* Cu2Mo (I4/mmm, no. 139): HSEsol calculated band gap 0.00 eV